Computed values

Q: What does Meep, on r2SCAN give for tetragonal Ac2MgO2 (space group I4/mmm, No. 139)?
A: The wire-grid extinction ratio at 365 nm is 10.8 dB and the wire-grid transmittance at 365 nm is 56 %.

Task: estimate the Meep, on r2SCAN result for Re2N (space group P63/mmc) (gap: HSE06, wavelength: 365, period: 100, width: 30, height: 125).
Answer: wire-grid extinction ratio at 365 nm 43.8 dB and wire-grid transmittance at 365 nm 65 %

Task: estimate the Meep, on r2SCAN result for BaTl2 (space group P63/mmc).
Answer: wire-grid extinction ratio at 365 nm 25.1 dB and wire-grid transmittance at 365 nm 68 %

Q: What does Meep, on r2SCAN give for orthorhombic TaTe5 (space group Cmcm, No. 63)?
A: The wire-grid extinction ratio at 365 nm is 25.2 dB and the wire-grid transmittance at 365 nm is 65 %.